DFT results

Within PBEsol, TlSbCl6 (space group C2/m) (remark: doubtful) is found to have an effective mass of electrons of 1.34 m₀. Within PBEsol, Ru2Al3 (space group #139) (strained +3.38% in shear between [100] and [001]) (remark: without LO-TO splitting) is found to have a highest optical phonon frequency at Γ of 413 cm-1. Mg2HgZn5Te8 (space group #156) was studied in PET-OMat-S+D3(BJ) (machine-learned potential), where its V/N equals 30.2 Å3/atom. Within optPBE-vdW, InSbS4 (space group #10) (remark: without LO-TO splitting) is found to have a highest optical phonon frequency at Γ of 321 cm-1. LaInS2 (space group #166) was studied in PBEsol, where its theoretical band-gap energy equals 1.28 eV. Cu8SF6 (space group R-3) was studied in PBEsol, where its softest optical mode frequency at q = 0 (negative if unstable) equals 58.47 cm-1. Pd4InGaAl4 (space group #12) (uniaxial strain ε = -2% along [001]) was studied in r2SCAN, where its unit-cell parameter a equals 12.72 Å, its lattice parameter b equals 4.333 Å, its unit cell dimension c equals 7.347 Å, its crystal density equals 7.189 g/cm3, its mean nearest-neighbour (NN) spacing equals 2.518 Å and its shortest Ga–neighbor distance in the first coordination shell equals 2.520 Å. AgYScAl (space group #216) was studied in LDA, where its theoretical band-gap energy equals 0.00 eV.